DFT results

HfTi₂ in P6/mmm, No. 191 by HISS -> lowest zone-center optical phonon frequency (negative if imaginary) 125.7 cm^-1
Mg₂CdZnTe₄ in P4̄2m, No. 111 by r²SCAN+D3(BJ)-ATM -> lowest zone-center optical phonon frequency (negative if imaginary) 43.03 cm^-1, average high-frequency dielectric constant 6.168, orientationally averaged refractive index in the long-wavelength limit 2.484, birefringence (ne − no) -0.029